Simulation summary

formula & system & theory & remark & result \\
\hline
gas-phase reaction GeH3(OtBu) → GeH2(OtBu) + H & - & ωB97M-V//PBE0-D3(BJ) & - & bond dissociation enthalpy at 298 K 341.8 kJ/mol; Gibbs energy of reaction at 298 K and 1 bar 306 kJ/mol; Gibbs energy of reaction at 500 K and 1 bar 282 kJ/mol; Gibbs energy of reaction at 700 K and 1 bar 256 kJ/mol \\
gas-phase reaction SnCpMe3 → SnMe3 + Cp & - & CCSD(T)//PBE0-D3(BJ) & not checked against measurements & bond dissociation enthalpy at 298 K 248.5 kJ/mol \\
the gas-phase reaction Hf(SiH3)4 → Hf(SiH3)3 + SiH3 & - & PBE0-D3(BJ) & not checked against measurements & bond dissociation enthalpy at 298 K 243.9 kJ/mol; reaction entropy at 298 K and 1 bar 151 J/(mol K) \\
gas-phase reaction In(SiMe3)Cl2 → InCl2 + SiMe3 & - & PBE0-D3(BJ) & not checked against measurements & bond dissociation enthalpy at 298 K 264.9 kJ/mol; reaction entropy at 298 K and 1 bar 157 J/(mol K) \\
the gas-phase reaction Li(OAc) → Li + OAc & - & ωB97M(2)//PBE0-D3(BJ) & not checked against measurements & bond dissociation enthalpy at 298 K 500.2 kJ/mol \\
gas-phase reaction SnCl3(hmds) → SnCl3 + hmds & hmds: bis(trimethylsilyl)amido & ωB97M(2)//PBE0-D3(BJ) & not checked against measurements & bond dissociation enthalpy at 298 K 342.3 kJ/mol \\
gas-phase reaction MoO2(NH2)2 → MoO2(NH2) + NH2 & - & r2SCAN-D4//PBE0-D3(BJ) & not checked against measurements & bond dissociation enthalpy at 298 K 368.3 kJ/mol \\
the gas-phase reaction MoCl(NMe2)4 → MoCl(NMe2)3 + NMe2 & - & ωB97M(2)//PBE0-D3(BJ) & not checked against measurements & bond dissociation enthalpy at 298 K 188.8 kJ/mol \\
the gas-phase reaction Bi(OH) → Bi + OH & - & PBE0-D3(BJ) & not checked against measurements & bond dissociation enthalpy at 298 K 259.5 kJ/mol; reaction entropy at 298 K and 1 bar 99 J/(mol K) \\
the gas-phase reaction MgHCl → MgCl + H & - & PBE0-D3(BJ) & not checked against measurements & bond dissociation enthalpy at 298 K 271.8 kJ/mol; reaction entropy at 298 K and 1 bar 109 J/(mol K) \\
gas-phase reaction NbCl4(OEt) → NbCl4 + OEt & - & PBE0-D3(BJ) & not checked against measurements & bond dissociation enthalpy at 298 K 306.0 kJ/mol; reaction entropy at 298 K and 1 bar 188 J/(mol K) \\
gas-phase reaction AlMe3(C2H4) → AlMe3 + C2H4 & - & PBE0-D3(BJ) & this method missed its lab check; a ligand is only loosely held & bond dissociation enthalpy at 298 K 34.6 kJ/mol; reaction entropy at 298 K and 1 bar 141 J/(mol K) \\
the gas-phase reaction RhCp(CO)(PMe3) → RhCp(CO) + PMe3 & - & ωB97M(2)//PBE0-D3(BJ) & not checked against measurements; a ground state's spin is unsure & bond dissociation enthalpy at 298 K 267.9 kJ/mol \\
the gas-phase reaction AgCl(py) → AgCl + pyridine & py: pyridine & r2SCAN-D4//PBE0-D3(BJ) & not checked against measurements & bond dissociation enthalpy at 298 K 144.4 kJ/mol \\
gas-phase reaction ZnCpCl → ZnCp + Cl & - & PBE0-D3(BJ) & - & bond dissociation enthalpy at 298 K 420.7 kJ/mol; reaction entropy at 298 K and 1 bar 132 J/(mol K) \\
the gas-phase reaction SiH2(NEt2)2 → SiH(NEt2)2 + H & - & CCSD(T)//PBE0-D3(BJ) & - & bond dissociation enthalpy at 298 K 388.2 kJ/mol \\
gas-phase reaction Fe(C2Me2)(CO)4 → Fe(CO)4 + butyne & C2Me2: 2-butyne, butyne: 2-butyne & ωB97M-V//PBE0-D3(BJ) & this method missed its lab check; unsure, as CCSD(T) disagrees; a ground state's spin is unsure & bond dissociation enthalpy at 298 K 99.6 kJ/mol; Gibbs energy of reaction at 298 K and 1 bar 42 kJ/mol; Gibbs energy of reaction at 500 K and 1 bar 2 kJ/mol; Gibbs energy of reaction at 700 K and 1 bar -38 kJ/mol \\
gas-phase reaction Ru(C2H4)(CO)4 → Ru(C2H4)(CO)3 + CO & - & ωB97M-V//PBE0-D3(BJ) & this method missed its lab check & bond dissociation enthalpy at 298 K 138.5 kJ/mol; Gibbs energy of reaction at 298 K and 1 bar 91 kJ/mol; Gibbs energy of reaction at 500 K and 1 bar 57 kJ/mol; Gibbs energy of reaction at 700 K and 1 bar 24 kJ/mol \\
gas-phase reaction ZnMeBr → ZnMe + Br & - & ωB97M(2)//PBE0-D3(BJ) & - & bond dissociation enthalpy at 298 K 405.9 kJ/mol \\
the gas-phase reaction SiMe3(OiPr) → SiMe2(OiPr) + Me & - & ωB97M-V//PBE0-D3(BJ) & - & bond dissociation enthalpy at 298 K 399.2 kJ/mol; Gibbs energy of reaction at 298 K and 1 bar 349 kJ/mol; Gibbs energy of reaction at 500 K and 1 bar 314 kJ/mol; Gibbs energy of reaction at 700 K and 1 bar 280 kJ/mol \\
the gas-phase reaction SiEt3 → SiEt2 + Et & - & PBE0-D3(BJ) & - & bond dissociation enthalpy at 298 K 259.3 kJ/mol; reaction entropy at 298 K and 1 bar 187 J/(mol K) \\
the gas-phase reaction AuCl(CO) → AuCl + CO & - & PBE0-D3(BJ) & this method missed its lab check & bond dissociation enthalpy at 298 K 231.6 kJ/mol; reaction entropy at 298 K and 1 bar 152 J/(mol K) \\
gas-phase reaction HfMe → Hf + Me & - & ωB97M(2)//PBE0-D3(BJ) & not checked against measurements; spin-orbit coupling is treated only roughly & bond dissociation enthalpy at 298 K 269.5 kJ/mol \\
gas-phase reaction AlBr → Al + Br & - & PBE0-D3(BJ) & not checked against measurements & bond dissociation enthalpy at 298 K 432.0 kJ/mol; reaction entropy at 298 K and 1 bar 100 J/(mol K) \\